Calculated properties

According to PBEsol, the (001) facet of CoNi4 intermetallic [I4/m] (6.9 Å film) has a work function of 4.97 eV.
According to HISS, a film, in (100) orientation, of Ta4Mo intermetallic (about 11 Å thick ({210} on the underlying cubic axes), with Nb for the outermost Ta) has a work function of 3.95 eV.
According to HSE06, the (100) facet of α-Sr2VO4 (3.8 Å film) (remark: doubtful: this k-mesh is coarse for a metal) has a work function of 2.48 eV.
At the SOGGA level, the (001) facet of Mg5In2Sn2 intermetallic [C2/m] (18.5 Å film) shows a work function of 3.69 eV.
According to vdW-DF2, the (11-20) facet of Mg2YPd4Al intermetallic [R-3m] (11.3 Å film) has a work function of 4.18 eV.
According to LDA, a sheet of RuTlOCl4 has a work function of 6.65 eV.
According to HSE06, the (100) facet of Sc2In3 intermetallic [P4/m] (10.6 Å film) has a work function of 3.83 eV.
According to HSE03, the (11-20) surface of NbV2C2 [R-3m] (7.5 Å film) (remark: doubtful) has a work function of 3.51 eV.